DFT results

| formula | case | functional | remark | quadrupole coupling C_Q of ¹⁷O [MHz] | field-gradient asymmetry η |
|---|---|---|---|---|---|
| low-density amorphous InGaZnO₄ (5.53 g/cm³) | O atom (bonded to 1 In and 2 Ga; 3.89 Å from the defect) at an O vacancy holding one H (charge -1; as H on metal; the missing O was bonded to 1 In, 1 Ga and 2 Zn; nearest metals Ga at 1.9 Å, Zn at 2.0 Å, In at 2.2 Å, Zn at 2.7 Å and Ga at 3.5 Å) | DFT-r2SCAN | such values missed their lab check; a learned potential made the glass; it may ionize in a larger cell; metals trap two of the electrons, and in HSE06 such forms are almost never as stable as charge +1 | 5.66 | 0.62 |